Task: estimate the DFT (PBEsol) result for ErMnCo4 (F-43m) (remark: without LO-TO splitting).
Answer: maximum zone-center phonon frequency (no LO-TO splitting) 348 cm^-1

Q: What does r2SCAN meta-GGA give for PtPdCu6 (P4/mmm)?
A: The calculated density is 11.39 g/cm3, the mean nearest-neighbour distance is 2.599 Å, the unit-cell edge length a is 3.681 Å, the c-axis length is 7.349 Å and the average distance from the Pd site to its 12 nearest neighbors is 2.600 Å.

Q: What does DFT-LDA give for YGaSi2O7 (C2)?
A: The enthalpy of formation is -3.2 eV per atom.

Q: What does DFT (PBEsol) give for Fr₂MoOBr₅ (I4mm, No. 107)?
A: The lowest q = 0 optical phonon frequency ν_opt (minus sign if imaginary) is 10.35 cm^-1.